Simulation summary

Formula, Space group, Method, Result
CuO, P42/mmc, r2SCAN, mean Cu Bader volume 10.6 Å^3; mean O Bader volume 11.0 Å^3
C3Ge3W2Y4, C2/c, r2SCAN, mean Y Bader volume 14.6 Å^3; mean W Bader volume 15.9 Å^3; mean Ge Bader volume 24.1 Å^3; mean C Bader volume 14.2 Å^3
Mo2Ni3O11Te, C2/m, r2SCAN+U, mean Ni Bader volume 8.7 Å^3; mean Mo Bader volume 9.1 Å^3; mean Te Bader volume 18.9 Å^3; mean O Bader volume 13.0 Å^3
fayalite (Fe2O4Si), -, r2SCAN+U, mean Fe Bader volume 10.1 Å^3; mean Si Bader volume 2.8 Å^3; mean O Bader volume 13.6 Å^3
CuSY3, Pnma, r2SCAN, mean Y Bader volume 20.1 Å^3; mean Cu Bader volume 34.9 Å^3; mean S Bader volume 26.8 Å^3
Br3GeRb, R3m, r2SCAN+rVV10, mean Rb Bader volume 32.4 Å^3; mean Ge Bader volume 17.1 Å^3; mean Br Bader volume 39.5 Å^3
Ra6SSe5, C2/m, r2SCAN+rVV10, mean Ra Bader volume 33.3 Å^3; mean Se Bader volume 45.0 Å^3; mean S Bader volume 40.6 Å^3
FeVZn, P3m1, r2SCAN, mean V Bader volume 11.3 Å^3; mean Fe Bader volume 13.5 Å^3; mean Zn Bader volume 13.3 Å^3